First-principles data

When the etch step (*Si)2(*SiH)SiF + HF(g) → (*Si)(*SiH)SiF2 + *SiH (HF breaking the Si-Si back bond) on Si(100)(2×1)-H, one H atop each dimer atom (surface area of 1.18 nm² per cell) is calculated with r2SCAN+rVV10 (remark: this method missed its lab check on barriers), the activation energy from the adsorbed state is 1.56 eV, the energy of the TS referenced to the separated reactants is 1.17 eV and the reverse barrier is 2.04 eV. When the reaction B2H6 → B2H6* (in which its B-H bond parts) on amorphous Si3N4 surface with 4.3 NH2 nm⁻² and 4.3 NH nm⁻² (A = 1.16 nm² per cell) is calculated with optB88-vdW//r2SCAN+rVV10 (remark: r2SCAN+rVV10 missed its lab check on barriers; its edge-sharing tetrahedra may be unusually reactive; one patch of a glass that a learned potential made; the slab has a lower form), the activation barrier from the adsorbed state is 0.11 eV and the transition-state energy referenced to the reactants at infinite separation is -0.37 eV. When the reaction C10H23OSi* + H* → C10H24OSi at a full inhibitor layer of (dimethylamino)dimethyl(octyl)silane (bound by SiMe2(nOct)(NMe2) + H* → SiC10H23* + C2H7N; 0.7 per nm²) on methylated a-SiO2 (SiOCH model) with 2.8 Si-CH3 and 1.4 OH per nm² (A = 1.45 nm² per cell) is calculated with HSE06-D3(BJ)//r2SCAN+rVV10 (remark: r2SCAN+rVV10 missed its lab check on layers' densities and losses; crowded by its periodic images; from a constrained structure, not a true saddle; one patch of a glass that a learned potential made; the products lie above the transition state; the saddle may be that of another motion; the slab may have a lower form), the activation energy (E_act) is 5.83 eV. We ran RPBE//r2SCAN+rVV10 on the reaction NMe2* → MeN=CH2* + H* (ligand's decomposition on a metal; following HNMe2 → NMe2* + H) on Ir(111) surface, no adsorbates or surface termination groups (A = 1.02 nm² per surface cell) and found that its forward reaction barrier, E_a,fwd is 0.48 eV and its reverse barrier is 0.69 eV. We ran HSE06-D3(BJ)//r2SCAN+rVV10 on the reaction C6H6O3P* + H* → PhPO3H2 at a full inhibitor layer of phenylphosphonic acid (bound by PhPO3H2 + OH* → PC6H6O3* + H2O; 3.6 per nm²) on amorphous Al2O3 with 7.2 OH per nm² (1.11 nm² cell) (remark: r2SCAN+rVV10 missed its lab check on layers' densities and losses; one patch of a glass that a learned potential made; the saddle may be that of another motion; the slab has a lower form) and found that its activation energy (E_act) is 1.74 eV. When the reaction SnH3* → SnH* + H2(g) (elimination from an adsorbed fragment; the group's H leaves with one of its own H atoms) at the two atoms of one dimer (Ge-SnH3 and Ge-H) on H-terminated Ge(001)-(2×1) except at the reaction site (A = 2.56 nm² per surface cell) is calculated with r2SCAN+rVV10 (remark: not checked against measurements; a higher saddle may lie on the way; a lower path may exist; the surface rearranged as it relaxed), the forward reaction barrier, E_a,fwd is 1.37 eV and the E_a,rev (from adsorbed products) is 0.88 eV. We ran optB88-vdW//r2SCAN+rVV10 on the reaction CF3C2H4SH → C3H4F3S* + H* (by S-H scission, on the surface's metal atoms) on bare TiN(100) (1.16 nm² cell) (remark: r2SCAN+rVV10 missed its lab check on barriers; a structure isn't fully relaxed) and found that its activation barrier from the adsorbed state is 0.58 eV and its transition-state energy referenced to the reactants at infinite separation is -0.39 eV. When the reaction SiH2Cl2(g) → SiHCl2* + H* (dissociative adsorption) at the two atoms of one dimer (bare Ge and bare Ge) on clean Si0.75Ge0.25(001)-(2×1) surface of a layer commensurate with the silicon lattice (−1.0% in-plane strain) (A = 2.36 nm² per surface cell) is calculated with HSE06-D3(BJ)//r2SCAN+rVV10 (remark: r2SCAN+rVV10 missed its lab check on barriers; one random arrangement of the alloy), the activation energy from the adsorbed state is 0.67 eV, the apparent barrier referenced to separated reactants is 0.05 eV, the reverse barrier is 2.00 eV and the energetic span δE, max(E_j − E_i) with state j after state i is 0.67 eV. When the reaction butanal → C4H7O* + H* (as an enolate) on Cu2O(100) with 5.6 bridging OH per 100 Å² (model for the native oxide on copper) (A = 1.43 nm² per cell) is calculated with r2SCAN+rVV10 (remark: this method missed its lab check on barriers; a lower path may exist), the activation barrier from the adsorbed state is 1.44 eV and the transition-state energy referenced to the reactants at infinite separation is 0.70 eV. We ran rev-vdW-DF2//r2SCAN+rVV10 on the etch step *ReF5 + *F → ReF6(g) (the Re is an adatom, and takes F from the terrace) on Re(0001) with a terrace F density of 8.6 per nm² (surface area of 1.05 nm² per cell) (remark: not checked against measurements) and found that its ΔE‡ is 1.27 eV and its reverse activation barrier relative to the adsorbed products is 0.02 eV. When the reaction CH3* + H* → CH4(g) (recombinative desorption) at two bonded surface atoms (Ga-CH3 and N-H) on otherwise clean GaN(10-10), strained by +3.0% in its plane (1.40 nm² cell) is calculated with r2SCAN+rVV10 (remark: this method missed its lab check on barriers), the forward reaction barrier, E_a,fwd is 2.33 eV and the E_a,rev (from adsorbed products) is 0.99 eV. We ran rev-vdW-DF2//r2SCAN+rVV10 on the reaction CH4(g) + H* → CH3* + H2(g) (exchange with a surface group; the two bonds swap partners) at a surface Si atom on hydrogen-terminated 4H-SiC(0001) surface (A = 0.98 nm² per surface cell) (remark: not checked against measurements) and found that its activation energy from the adsorbed state is 3.30 eV, its apparent barrier referenced to separated reactants is 3.21 eV, its E_a,rev (from adsorbed products) is 3.09 eV and its maximum uphill energy along the full pathway through desorption, from any state to any later one is 3.30 eV. We ran ωB97M-V//r2SCAN+rVV10 on the reaction O-H* + ZnEt2 → O-ZnEt* + C2H6 (first ligand exchange) on hydroxylated monoclinic-phase HfO2 (001), bridging OH site density 7.6 per nm² (A = 1.06 nm² per surface cell) (remark: r2SCAN+rVV10 missed its lab check on barriers) and found that its activation energy from the adsorbed state is 0.74 eV, its apparent barrier referenced to separated reactants is -0.48 eV, its E_a,rev (from adsorbed products) is 2.00 eV and its maximum uphill energy along the full pathway through desorption, from any state to any later one is 0.74 eV. We ran ωB97M-V//r2SCAN+rVV10 with a CCSD(T) cluster correction on the reaction GeH4(g) → GeH3* + H* (dissociative adsorption; GeH3 goes to the Ge atom and H to the Si atom) at the two atoms of one dimer (bare Si and bare Ge) on H-terminated Si(001)-(2×1) except at the reaction site (A = 2.36 nm² per surface cell) (remark: r2SCAN+rVV10 missed its lab check on barriers) and found that its activation energy from the adsorbed state is 0.49 eV, its apparent barrier referenced to separated reactants is 0.14 eV and its reverse barrier is 2.49 eV. We ran optB88-vdW//r2SCAN+rVV10 on the reaction O-H* + RuO4 → O-RuO3(OH)* on W native oxide, modeled as a-WO3 with 4.1 OH/nm² (A = 1.46 nm² per cell) (remark: r2SCAN+rVV10 missed its lab check on barriers; a lower path may exist; one patch of a glass that a learned potential made) and found that its activation barrier from the adsorbed state is 1.25 eV and its transition-state energy referenced to the reactants at infinite separation is 0.55 eV. When the reaction O-H* + MoO2Cl2 → O-MoOCl2(OH)* on OH-terminated amorphous InGaZnO4 (6.9 OH nm⁻²) (A = 1.16 nm² per cell) is calculated with HSE06-D3(BJ)//r2SCAN+rVV10 (remark: r2SCAN+rVV10 missed its lab check on barriers; a lower path may exist; one patch of a glass that a learned potential made; the adsorbed molecule has a nearly broken bond; the slab has a lower form), the activation barrier from the adsorbed state is 0.83 eV. When the reaction O-H* + Ru(tmm)(CO)3 → O-Ru(CO)3(tmm·H)* (Ru(tmm)(CO)3 = tricarbonyl(trimethylenemethane)ruthenium) on disordered RuO2/Ru(0001) with 3.8 OH nm⁻², a stand-in for ruthenium's native oxide (A = 1.57 nm² per cell) is calculated with optB88-vdW//r2SCAN+rVV10 (remark: r2SCAN+rVV10 missed its lab check on barriers; a lower path may exist; includes a change of the surface's moments; its electronic state is in doubt; one patch of a glass that a learned potential made; the adsorbed molecule has a nearly broken bond), the activation barrier from the adsorbed state is 0.60 eV. We ran r2SCAN+rVV10 on the reaction Cl* + SiH3* → SiH3Cl (ligand's removal by a reducing agent's fragment; following SiH3Cl → SiH3* + Cl*; the grafted Si is bonded to three Ru of the surface) on Ru(0001) surface, no adsorbates or surface termination groups (A = 1.01 nm² per surface cell) (remark: not checked against measurements; other bonds change too) and found that its activation energy from the start of the reaction path is 0.93 eV and its E_a,rev (from adsorbed products) is 0.14 eV. When the reaction RuCp2 → Ru(C5H5)* + C5H5* (RuCp2 = bis(cyclopentadienyl)ruthenium) on bare (111) face of platinum (A = 1.07 nm² per cell) is calculated with r2SCAN+rVV10 (remark: this method missed its lab check on barriers; a higher saddle may lie on the way; crowded by its periodic images; its electronic state is in doubt; the adsorbed molecule has a nearly broken bond), the activation barrier from the adsorbed state is 0.26 eV. We ran rev-vdW-DF2//r2SCAN+rVV10 on the etch step CH3Cl(g) → CH3 (on 1 Ni) + Cl (on 1 Ni) (CH3Cl breaking its C-Cl bond) on clean NiO(100) surface (surface area of 1.38 nm² per cell) (remark: not checked against measurements; a structure isn't fully relaxed; its electronic state is in doubt; no Hubbard U) and found that its activation energy from the adsorbed state is 1.45 eV, its energy of the TS referenced to the separated reactants is 0.94 eV, its reverse barrier is 1.66 eV and its highest overall barrier between any state and a later state on the energy profile is 1.45 eV. We ran r2SCAN on r2SCAN+rVV10 geometries on the reaction Si-O + HF → Si-F + H-O of one molecule with one Si-O bond in Zn2SiO4 glass (for one 1.6 Å Si–O bond chosen for a low-energy transition state, attacked Si bonded to 4 O, leaving O bonded to 1 Si and 1 Zn with a bond angle of 109°) (remark: barely checked against measurements; a learned potential made the glass; other bonds change too; probably about 0.2 eV too low, to judge by coupled cluster on molecules; the search is unsure in glasses with a metal; the molecule is no longer intact at the start; a higher saddle may lie on the way) and found that its barrier to reaction from the molecule's energetically most favourable state beside the bond is 0.64 eV. When the reaction [S]* + Mo(C6H6)2 → [S]Mo(C6H6)* + C6H6 at a full inhibitor layer of butanethiol (bound by BuSH → C4H9* + S* + ½ H2; 2.7 per nm²) on bare (110) face of tungsten (A = 1.48 nm² per cell) is calculated with rev-vdW-DF2//r2SCAN+rVV10 (remark: not checked against measurements; an unconfirmed saddle), the activation barrier from the adsorbed state is 2.47 eV. We ran r2SCAN+rVV10 on the reaction As (adatom) + Si (top layer) → As (top layer) + Si (adatom) (an adatom's exchange into the top layer) on clean Si(001)-(2×1) under −3.0% biaxial strain (A = 2.22 nm² per surface cell) (remark: not checked against measurements; a bare dimer is flat rather than buckled in some state) and found that its forward reaction barrier, E_a,fwd is 1.13 eV, its reverse barrier is 1.10 eV and its energetic span δE, max(E_j − E_i) with state j after state i is 1.13 eV. We ran optB88-vdW//r2SCAN+rVV10 on the reaction O-H* + Ru(tmm)(CO)3 → O-Ru(CO)3(tmm·H)* (Ru(tmm)(CO)3 = tricarbonyl(trimethylenemethane)ruthenium) at a full inhibitor layer of (dimethylamino)trimethylsilane (bound by SiMe3(NMe2) + H* → SiC3H9* + C2H7N; 2.7 per nm²), less one molecule per cell, on amorphous MoO3 with 4.1 OH per nm² (a model of molybdenum's native oxide) (1.46 nm² cell) (remark: not checked against measurements; a structure isn't fully relaxed; from a constrained structure, not a true saddle; one patch of a glass that a learned potential made) and found that its activation barrier from the adsorbed state is 0.76 eV.